Simulation summary

When TlMgH3 (#221) is calculated with PBE, the conduction-band effective mass is 0.25 mₑ. We ran r²SCAN on MoTiGe2 (#187) and found that its ΔH_f is -0.22 eV/atom. When a nanosheet of ordered In0.5Ga0.5S0.5Se0.5 (two layers, turned 180°, S over Se) is calculated with PBE+D3(BJ) (remark: doubtful), the CBM depth below vacuum is 4.01 eV. When a nanosheet of BiSbSTe2 (two layers, turned 180°, Te over Te) is calculated with LDA (remark: doubtful), the E_vac − E_VBM is 6.24 eV.